formula	space group	functional	lowest zone-centre optic mode frequency (negative when imaginary) [cm⁻¹]
Pt₅Cu	No. 38	SevenNet-l3i5 (machine-learned potential)	46.17
TiSiP	No. 129	SevenNet-l3i5 (machine-learned potential)	117.7
CClN	No. 107	DFT-LDA	141.3
Ta₂IrNi₈	No. 12	DFT (PBEsol)	109.8
MgZrHg	P4/nmm	DFT (PBEsol)	43.48
CaGaP₂O₈	No. 12	MACE-MPA-0 (machine-learned potential)	-57.13
MgPd6Al	P4/mmm	HSE06 hybrid DFT	86.72
ordered Sn₀.₈Si₀.₂S₀.₈Se₁.₂	No. 156	PET-OMat-S+D3(BJ) (machine-learned potential)	14.23